Computed values

ordered HgTe0.25S0.75 (P-43m, No. 215) | SOGGA11 | shear modulus (Hill average): 15.84 GPa | Young's modulus (Hill average): 41.31 GPa | highest zone-centre vibration of the computed cell: 211.2 cm⁻¹ | energy of mixing from HgTe and HgS in the F-43m structure: 24.97 meV/atom | Poisson's ratio (Hill average): 0.304 | longitudinal speed of sound in a polycrystal: 2.868 km/s
Zr3IrNi2Zn3 (P-62m, No. 189) | DFT (PBEsol) | shear modulus (Hill average): 52.87 GPa | Young's modulus (Hill average): 142.3 GPa | elastic constant C11: 242.6 GPa | elastic constant C12: 123.7 GPa | elastic constant C13: 132.4 GPa | elastic constant C33: 157.8 GPa